Simulation summary

amorphous SiO2 network, one NO molecule | rev-vdW-DF2 on r²SCAN+rVV10 geometries (remark: not checked against measurements; a learned potential made the glass; the search can miss sites where the gas takes an electron or reacts) | incorporation energy at the lowest-energy site (relative to the isolated gas species, negative if bound, median of 5 supercells) -0.29 eV